formula	case	theory	remark	IR band intensity per simulation cell (electric field along the surface normal) [km/mol]
bare Si(001)-2×1	band of the Si-H stretch of SiH bonded to three Si (one mode per cell) at the reacting site after the step Si2H6(g) → Si2H5* + H* (at the two atoms of one dimer (bare Si and bare Si)), simulation cell of 2.4 nm²	rev-vdW-DF2	not checked against measurements; the product may have lower forms	9.1
α-cristobalite SiO₂(101) surface with 4.9 single silanol groups per nm²	band of the S-H stretch of SH bonded to Hf (one mode per cell) at the reacting site after the step O-HfCl3* + H2S → O-HfCl2(SH)* + HCl (earlier: HfCl4 binds at O-H and loses Cl as HCl), simulation cell of 1.6 nm²	r2SCAN+rVV10	not checked against measurements; the product may have lower forms	0.0